## Ca2MnAs2 (Ibam)
r2SCAN results
shear modulus μ: 27.1 GPa
modulus of elasticity: 69.7 GPa
ν: 0.29
calculated density: 3.94 g/cm³
bulk modulus: 53.9 GPa
universal anisotropy factor AU: 1.3

## Ca10(PO4)6Se (P-3)
r2SCAN results
shear modulus μ: 45.3 GPa
modulus of elasticity: 116 GPa
ν: 0.28
calculated density: 3.27 g/cm³
bulk modulus: 87.6 GPa
universal anisotropy factor AU: 0.08

## Mg2Ir2Ge (Immm)
r2SCAN results
shear modulus μ: 56.5 GPa
modulus of elasticity: 148 GPa
ν: 0.31
calculated density: 9.86 g/cm³
bulk modulus: 118 GPa
universal anisotropy factor AU: 1.2

## Sr2YNi2GaO7 (Ima2)
r²SCAN+U results
shear modulus μ: 55.1 GPa
modulus of elasticity: 143 GPa
ν: 0.30
calculated density: 5.51 g/cm³
bulk modulus: 116 GPa
universal anisotropy factor AU: 0.60

## Ba2SrIn2Sb4 (C2/m)
r²SCAN+rVV10 results
shear modulus μ: 16.6 GPa
modulus of elasticity: 42.9 GPa
ν: 0.29
calculated density: 5.67 g/cm³
bulk modulus: 33.9 GPa
universal anisotropy factor AU: 0.49

## Ag3Sn2Si3P6 (I-43m)
r2SCAN results
shear modulus μ: 39.0 GPa
modulus of elasticity: 99.8 GPa
ν: 0.28
calculated density: 4.90 g/cm³
bulk modulus: 76.2 GPa
universal anisotropy factor AU: 0.67

## Bi2OS2 (Cmc21)
r2SCAN results
shear modulus μ: 22.5 GPa
modulus of elasticity: 58.1 GPa
ν: 0.29
calculated density: 7.28 g/cm³
bulk modulus: 45.1 GPa
universal anisotropy factor AU: 1.6

## NH4SmHP3O10 (P-1)
r²SCAN+rVV10 results
shear modulus μ: 27.9 GPa
modulus of elasticity: 70.1 GPa
ν: 0.26
calculated density: 3.35 g/cm³
bulk modulus: 43.5 GPa
universal anisotropy factor AU: 0.95

## CaYCuS3 (Pnma)
r2SCAN results
shear modulus μ: 34.8 GPa
modulus of elasticity: 88.3 GPa
ν: 0.27
calculated density: 3.87 g/cm³
bulk modulus: 62.8 GPa
universal anisotropy factor AU: 0.47

## Mg5MoRh6 (Immm)
r2SCAN results
shear modulus μ: 73.2 GPa
modulus of elasticity: 188 GPa
ν: 0.28
calculated density: 7.83 g/cm³
bulk modulus: 143 GPa
universal anisotropy factor AU: 0.13

## V6CoGa (Pm-3)
r2SCAN results
shear modulus μ: 96.4 GPa
modulus of elasticity: 250 GPa
ν: 0.30
calculated density: 7.03 g/cm³
bulk modulus: 204 GPa
universal anisotropy factor AU: 0.12

## CH3CeO7S (P43)
r²SCAN+U results
shear modulus μ: 22.9 GPa
modulus of elasticity: 56.4 GPa
ν: 0.23
calculated density: 3.46 g/cm³
bulk modulus: 34.9 GPa
universal anisotropy factor AU: 0.89